Formula & Symmetry & Method & Remark & Result \\
\hline
Cu2Bi2O2TeSe & P4mm, No. 99 & r²SCAN+SOC & The undoped crystal's own electrons and holes change the coefficient by 10 μV/K or more up to 10²⁰ per cm³ at 300 K, up to 10²⁰ at 600 K and up to 10²¹ at 900 K, and the second set's often at heavier doping and lower temperature too. Those values, of which some even have their sign reversed, hang on the gap, and on giving electrons and holes the same relaxation time. r2SCAN usually makes a gap too narrow. HSE06 gives these bands a gap of 0.25 eV & σa/τ (undoped, 300 K) 3.9 ×10¹⁸ per Ω m s; σa/τ (undoped, 600 K) 11 ×10¹⁸ per Ω m s; σa/τ (undoped, 900 K) 19 ×10¹⁸ per Ω m s; ratio of c-axis electrical conductivity to relaxation time at room temperature without doping 0.23 ×10¹⁸ per Ω m s; ratio of c-axis electrical conductivity to relaxation time at 600 K without doping 0.82 ×10¹⁸ per Ω m s; ratio of c-axis electrical conductivity to relaxation time at 900 K without doping 2.9 ×10¹⁸ per Ω m s \\
Sn2TiO4 & P42/mbc, No. 135 & r²SCAN+SOC & The undoped crystal's own electrons and holes change the coefficient by 10 μV/K or more up to 10¹⁸ per cm³ at 900 K, and the second set's often at heavier doping and lower temperature too. Those values hang on the gap, and on giving electrons and holes the same relaxation time. r2SCAN usually makes a gap too narrow & σa/τ (undoped, 600 K) 5.2e-05 ×10¹⁸ per Ω m s; σa/τ (undoped, 900 K) 0.0042 ×10¹⁸ per Ω m s; ratio of c-axis electrical conductivity to relaxation time at 600 K without doping 9.6e-05 ×10¹⁸ per Ω m s; ratio of c-axis electrical conductivity to relaxation time at 900 K without doping 0.0091 ×10¹⁸ per Ω m s \\
Cu2BaSe2 & I4/mmm, No. 139 & r²SCAN+SOC & The undoped crystal's own electrons and holes change the coefficient by 10 μV/K or more up to 10¹⁸ per cm³ at 600 K and up to 10¹⁹ at 900 K, and the second set's often at heavier doping and lower temperature too. Those values, of which some even have their sign reversed, hang on the gap, and on giving electrons and holes the same relaxation time. r2SCAN usually makes a gap too narrow. HSE06 gives these bands a gap of 1.16 eV & ratio of electrical conductivity to relaxation time at room temperature without doping 1.1e-05 ×10¹⁸ per Ω m s; ratio of electrical conductivity to relaxation time at 600 K without doping 0.019 ×10¹⁸ per Ω m s; ratio of electrical conductivity to relaxation time at 900 K without doping 0.29 ×10¹⁸ per Ω m s \\
scheelite-type silver metaperiodate & - & HSE06+SOC & - & ratio of electrical conductivity to relaxation time at 900 K without doping 0.00078 ×10¹⁸ per Ω m s \\